First-principles data

In5Si2 in Cmcm
functional: PBEsol
crystal density: 6.18 g cm⁻³
N(EF): 0.35 per eV per atom

Mg6IrO8 in Fm-3m
functional: r2SCAN
crystal density: 5.12 g cm⁻³
E_coh: 5.19 eV atom⁻¹
N(EF): 0.076 per eV per atom

MnFe5B3 in P4/mbm
functional: r2SCAN
crystal density: 7.27 g cm⁻³
energy above the convex hull of competing phases: 28 meV/atom
E_coh: 5.25 eV atom⁻¹
N(EF): 0.47 per eV per atom

La2BN3 in Cmcm, #63
functional: r2SCAN
crystal density: 6.39 g cm⁻³
E_coh: 6.22 eV atom⁻¹

ZrGe7 in R-3m
functional: r2SCAN
crystal density: 6.09 g cm⁻³
energy above the convex hull of competing phases: 350 meV/atom
E_coh: 3.99 eV atom⁻¹
N(EF): 0.44 per eV per atom

KNa2Sc2TiSe6 in C2/m
functional: r2SCAN
crystal density: 4.10 g cm⁻³
energy above the convex hull of competing phases: 14 meV/atom
E_coh: 4.27 eV atom⁻¹

NaSrTiRuO6 in I-4, #82
functional: r2SCAN
crystal density: 5.13 g cm⁻³
E_coh: 5.51 eV atom⁻¹

Zn2Ga2O5 in C2/m
functional: r2SCAN
crystal density: 6.36 g cm⁻³
energy above the convex hull of competing phases: 87 meV/atom
E_coh: 4.38 eV atom⁻¹

CaCoC in P42/mmc, #131
functional: r2SCAN
crystal density: 3.77 g cm⁻³
energy above the convex hull of competing phases: 232 meV/atom
E_coh: 4.73 eV atom⁻¹
N(EF): 0.03 per eV per atom

PdIn2SiSe6 in P31, #144
functional: r2SCAN+rVV10
crystal density: 5.27 g cm⁻³
energy above the convex hull of competing phases: 50 meV/atom
E_coh: 3.59 eV atom⁻¹

Zr5GaBi2 in Cmcm
functional: r2SCAN+rVV10
crystal density: 8.74 g cm⁻³
energy above the convex hull of competing phases: 44 meV/atom
E_coh: 5.29 eV atom⁻¹
N(EF): 0.62 per eV per atom

MgCuZn3 in R-3m, #166
functional: r2SCAN
crystal density: 6.39 g cm⁻³
E_coh: 2.10 eV atom⁻¹